First-principles data

Within PBE, the (110) face of zincblende GaAs (F-43m) (8.2 Å slab) is found to have a surface energy of 0.56 J/m². Experimentally, it has a surface energy of 0.87 J/m² ((110) face, fracture energy, fracture experiments).